DFT results

lead hafnium titanium oxide (Pb2HfTiO6) (R3m, rhombohedral) by GGA-PBE → heat of formation -2.38 eV atom⁻¹
gallium indium nitride (GaIn2N3) (P3m1, trigonal) by r²SCAN → heat of formation -0.21 eV atom⁻¹
NbWTiVO8 (Cm) by GGA-PBE (remark: doubtful: it includes the strain energy of another functional's geometry) → heat of formation -2.41 eV atom⁻¹
intermetallic AuPb4 (Ccce, orthorhombic), initial space group Aea2 by MS2 → heat of formation -0.04 eV atom⁻¹
Mg4HfN4 (P-43m) by GGA-PBE → heat of formation -0.68 eV atom⁻¹
AlAsO4 (P3221) by GGA-PBEsol (remark: doubtful) → heat of formation -2.03 eV atom⁻¹ [experiment: formation enthalpy -1431.1 kJ/mol (298.15 K)]
indium suboxide (Pn-3m, cubic) by GGA-PBE → heat of formation -0.30 eV atom⁻¹
ordered Sn0.5Ge0.5P (I-42d, tetragonal) by LDA (remark: doubtful: it includes the strain energy of another functional's geometry) → heat of formation 0.14 eV atom⁻¹
SmLaRh2Cu2 (Imm2) by PET-OMat-S (machine-learned potential) → heat of formation -0.49 eV atom⁻¹
ScGe2SbTe5 (P3m1, trigonal) by MACE-MPA-0 (machine-learned potential) (remark: doubtful: it includes the strain energy of another functional's geometry) → heat of formation -0.42 eV atom⁻¹
BaSrRuTiO6 (P4/nmm, tetragonal) by GGA-PBE → heat of formation -2.44 eV atom⁻¹
rubidium lithium oxide (RbLiO) (P6_3/mmc, hexagonal) by MACE-MPA-0 (machine-learned potential) → heat of formation -1.34 eV atom⁻¹